compound, symmetry, system, functional, remark, result, experiment
tetragonal Nb2ZrCN2, I4/mmm, "neutral zirconium vacancy defect, 30-atom host supercell", GGA-PBEsol, -, average outward breathing displacement of the defect's nearest neighbours -0.012 Å; largest displacement of a host atom 0.085 Å, -
NbMo2CN2, P3m1, -, GGA-PBE, -, cell parameter a 2.924 Å; lattice constant c 8.545 Å, -
beta-AlF3, -, "lead substituting for aluminum (site 1 of 2), sublattice concentration 1/6", GGA-PBEsol, doubtful, substitution energy E_sub 7.40 eV, -
monoclinic Bi2Sn6AuPd (001), P2, d_slab = 17.6 Å, DFT-LDA, -, work function φ 4.13 eV, -
tetragonal ordered Ga0.8Al0.2P0.4As0.6 (100), I-4m2, d_slab = 3.9 Å, DFT-LDA, -, IP 5.53 eV, -
bcc Fe, Im-3m, "(001) surface, 9.8 Å film", GGA-PBEsol, -, mean density of states in a window of roughly ±0.2 eV centred on EF 1.196 states/eV per atom; spin polarization near EF -8.71 %; largest single-site spin moment (m_max) 2.856 μB, -
rhombohedral Al2CS, R3m, -, GGA-PBEsol, without LO-TO splitting, ω_max(Γ) 731 1/cm, -
monoclinic TiSiN2O, P21, -, GGA-PBE, -, Debye temperature derived from elastic moduli 565.2 K, -
cristobalite-type BAsO4, -, "neutral boron vacancy defect, supercell size: 30 atoms, reference: pure elements", GGA-PBE, doubtful: it includes the strain energy of another functional's geometry, energy of formation 10.54 eV, -
rhombohedral ordered GaP0.4As0.6 (11-20), R3m, d_slab = 7.9 Å, PBEsol+D3, doubtful: it includes the strain energy of another functional's geometry, specific surface energy 0.93 J/m^2, -
triclinic ordered In0.2Al0.8Sb, P1, "neutral aluminum vacancy defect (site 4 of 4), 30-atom host supercell", r²SCAN, doubtful, total spin magnetic moment of the cell 0.257 μB; largest single-site spin moment (m_max) 0.025 μB, -
orthorhombic PbSi2Ge3 (010), Imm2, d_slab = 6.1 Å, AM05, -, mean density of states in a window of roughly ±0.2 eV centred on EF 0.276 states/eV per atom, -
spinel MgGa2O4, Fd-3m, "Bi substituting for Mg, 1 in 4", DFT-LDA, -, cell parameter a 8.440 Å; ⟨d⟩ from the doped site to its 4 NNs 2.195 Å; per-atom volume change ΔV/V0 6.678 %, -
orthorhombic Ta2O5 (010), Pmmn, d_slab = 6.5 Å, GGA-PBEsol, -, IP 5.64 eV, -
orthorhombic WTi9Ge6, Amm2, "aluminum substituting for germanium (site 2 of 4), sublattice concentration 1/12", GGA-PBE, -, mean density of states in a window of roughly ±0.4 eV centred on EF 0.811 states/eV per atom, -
cubic Ta4GaSe8, F-43m, "neutral selenium vacancy defect (4-fold site), supercell size: 26 atoms, reference: pure elements", GGA-PBEsol, -, energy of formation 2.90 eV, -
PtGe2, Pnnm, "(001) surface, 4.4 Å film", GGA-PBEsol, -, specific surface energy 1.19 J/m^2, -
θ-Al2O3, C2/m, "(100) surface, 17.4 Å film", PBE+D4, doubtful: it includes the strain energy of another functional's geometry, specific surface energy 0.96 J/m^2, Al2O3 (phase not stated): mean surface energy 0.905 J/m² (face)
rhombohedral SnMgO3, R32, -, GGA-PBEsol, -, ΔHf -2.19 eV per atom, -
monoclinic ordered Hf0.25Zr0.5Ti0.25SO, C2, -, GGA-PBEsol, -, harmonic mean of the directional hole effective masses 0.328 m_0, -
monoclinic ordered Ba0.5Ca0.5Cd2Sb2, P2/m, "gallium substituting for cadmium (7-fold site), x_Ga = 12.5%", GGA-PBE, -, cell parameter a 7.811 Å; lattice parameter b 4.833 Å; lattice constant c 8.312 Å; ⟨d⟩ from the doped site to its 7 NNs 3.111 Å; per-atom volume change ΔV/V0 -0.278 %, -
2H-SiC (10-10), P63mc, 13.3-Å-thick slab passivated with hydrogen, HSE06@PBE, -, EA 1.95 eV, -
KNa5Sb2, P3m1, -, GGA-PBEsol, -, atomic volume 30.8 Å3/atom, -
cubic CdAu3, Pm-3m, "neutral interstitial oxygen, 32-atom supercell, Cd-rich conditions", GGA-PBE, doubtful, energy of formation 0.53 eV, -